{"formula": "AlN(0001) with 3/4 ML NH2 and 1/4 ML NH3 on the top-layer Al atoms", "case": "reaction NH2* + AcOH → OAc* + NH3 (AcOH = acetic acid), 1.00 nm² supercell", "xc": "optB88-vdW//r2SCAN+rVV10", "remark": "r2SCAN+rVV10 missed its lab check on barriers; a lower path may exist; the polar slab has an unscreened field", "ΔE‡ (from the adsorbed state) [eV]": 2.87, "transition-state energy referenced to the reactants at infinite separation [eV]": 2.26, "largest on-path barrier, referenced to a local minimum along the path [eV]": 3.00}